Within SCAN+rVV10, SnHf2S4Se2 (space group #164) is found to have a formation enthalpy of -1.3 eV atom⁻¹. Sc2ZrMg (space group Pmm2) was studied in OFR2, where its density of electronic states g(E) within roughly 0.2 eV on either side of the Fermi level equals 1.413 states/eV per atom and its average electron speed at the Fermi level equals 1.913 10⁵ m/s. alpha-Ti (space group P63/mmc) (-1.2% biaxial strain in the (10-10) plane) was studied in AM05, where its density of electronic states g(E) within roughly 0.2 eV on either side of the Fermi level equals 1.147 states/eV per atom, its average electron speed at the Fermi level equals 2.669 10⁵ m/s, its ΔE vs. the undeformed cell equals 3.737 meV per atom and its mean in-plane normal stress in the tension-positive convention equals -2.279 GPa. Within WC, the silver mercury gallium telluride AgHg2GaTe4 (space group #121) is found to have a formation enthalpy of -0.2 eV atom⁻¹.